| Compound | Space group | Functional | Largest lasting moment of a d shell in the paramagnet [μB] | Largest instantaneous moment of a d shell [μB] |
|---|---|---|---|---|
| V$_2$GaCrO$_8$ | No. 12 | PBEsol+DMFT | 2.891 | 3.050 |